Simulation summary

* gas-phase dissociation MgH(NEt2)⁺ → Mg(NEt2) + H⁺: ωB97M-V//ωB97X-D3(BJ) (remark: not checked against measurements) dissociation energy D_0 9.50 eV
* breakup of the free Nb(CF3)Cl4⁻ ion into separated NbCl4 and CF3⁻ fragments: ωB97M-V//ωB97X-D3(BJ) (remark: not checked against measurements) dissociation energy D_0 3.05 eV
* gas-phase dissociation Si(NH2)(NMe2)2⁺ → Si(NH2)(NMe2) + NMe2⁺ (rearranged): ωB97M-V//ωB97X-D3(BJ) (remark: not checked against measurements) dissociation energy D_0 2.58 eV
* gas-phase dissociation MgCp(NHtBu)⁺ → Mg(NHtBu)⁺ (rearranged) + Cp: ωB97M-V//ωB97X-D3(BJ) (remark: not checked against measurements) dissociation energy D_0 2.99 eV
* the gas-phase dissociation GeCl2(NMe2)2⁺ → GeCl2(NMe2) + NMe2⁺ (rearranged): ωB97M-V//ωB97X-D3(BJ) (remark: not checked against measurements) dissociation energy D_0 0.72 eV
* gas-phase dissociation CoCp(py)⁻ → Co(py) + Cp⁻, py: pyridine: ωB97M-V//ωB97X-D3(BJ) (remark: not checked against measurements; spin-contaminated) dissociation energy D_0 2.39 eV
* gas-phase dissociation YCp2(SiH3)⁻ → YCp(SiH3)⁻ + Cp: ωB97M-V//ωB97X-D3(BJ) (remark: not checked against measurements) dissociation energy D_0 4.40 eV
* the gas-phase dissociation VCl3(NHtBu)⁺ → VCl2(NHtBu) + Cl⁺: ωB97M-V//ωB97X-D3(BJ) (remark: not checked against measurements; the double hybrid and the other functionals disagree; the ion is at best metastable) dissociation energy D_0 7.53 eV
* gas-phase dissociation VCpF⁻ → VCp⁻ + F: ωB97M-V//ωB97X-D3(BJ) (remark: not checked against measurements; a ground state's spin is unsure; the ion is at best metastable; a dipole-bound anion wouldn't show in this basis) dissociation energy D_0 6.20 eV
* gas-phase dissociation ZrCp(NMe2)⁺ (rearranged) → ZrCp + NMe2⁺ (rearranged): ωB97M-V//ωB97X-D3(BJ) (remark: not checked against measurements; a ground state's spin is unsure) dissociation energy D_0 4.40 eV
* gas-phase dissociation Pt(MeCp)HMe2⁻ (rearranged) → Pt(MeCp)Me2 + H⁻: ωB97M-V//ωB97X-D3(BJ) (remark: not checked against measurements) dissociation energy D_0 2.19 eV
* gas-phase dissociation Cu(acac)(NCMe)⁻ (rearranged) → Cu(NCMe) + acac⁻, NCMe: acetonitrile, acac: acetylacetonato: ωB97M-V//ωB97X-D3(BJ) (remark: not checked against measurements; the ion may have a lower form) dissociation energy D_0 1.50 eV
* gas-phase dissociation S(NHMe)(NEtMe)⁺ → S(NEtMe) + NHMe⁺ (rearranged): ωB97M-V//ωB97X-D3(BJ) (remark: not checked against measurements) dissociation energy D_0 0.97 eV
* gas-phase dissociation Hf(OMe)4(OMe2)⁺ (rearranged) → Hf(OMe)3(OMe2)⁺ + OCH3: ωB97M-V//ωB97X-D3(BJ) (remark: not checked against measurements) dissociation energy D_0 1.14 eV
* gas-phase dissociation Co(MeCp)(C4H6)⁻ (rearranged) → Co(C4H6)⁻ + MeCp, ligand: butadiene: ωB97M-V//ωB97X-D3(BJ) (remark: not checked against measurements; the double hybrid and the other functionals disagree; a ground state's spin is unsure; spin-contaminated) dissociation energy D_0 3.47 eV
* gas-phase dissociation AlMe2(NC4H8)⁻ → AlMe2 + NC4H8⁻, ligand: pyrrolidino: ωB97M-V//ωB97X-D3(BJ) (remark: not checked against measurements; the ion is at best metastable) dissociation energy D_0 3.31 eV